Computed values

r2SCAN+rVV10 gives C14H16CuN8O10 (No. 2) a bulk elastic modulus of 28 GPa.
r²SCAN predicts that Ni2TiB4 (No. 71) has a bulk elastic modulus of 264 GPa.
r²SCAN gives ScY7 (No. 225) a bulk elastic modulus of 38 GPa.
r²SCAN predicts that Ca2Au3GaAl4 (P-4m2) has a bulk elastic modulus of 84 GPa.
r²SCAN predicts that VMnIr6 (P4/mmm) has a bulk elastic modulus of 315 GPa.
r²SCAN predicts that Cu5Ba10O17 (No. 2) has a bulk elastic modulus of 85 GPa.
r²SCAN predicts that Ga2ZnMg3 (No. 65) has a bulk elastic modulus of 56 GPa.
r²SCAN gives DyAuAl (Pnma) a bulk elastic modulus of 104 GPa.